## WO3 (amorphous), reaction W-O + H2S → W-SH + H-O of one molecule with one W-O bond, at one 1.93 Å bond picked as typical, with the attacked W bonded to 6 O, and the leaving O to 2 W at an angle of 109° to the bond, with the molecule beside it, before it reacts
r²SCAN+rVV10 results
remark: a learned potential made the glass; its cells are open ones, with large voids
partial charge of the attacked tungsten from Bader analysis: 3.07 e
Bader charge q(O) of the leaving atom: -1.04 e
net Bader charge on the reacting molecule's S: 0.06 e
AIM charge on the hydrogen atom being transferred: 0.00 e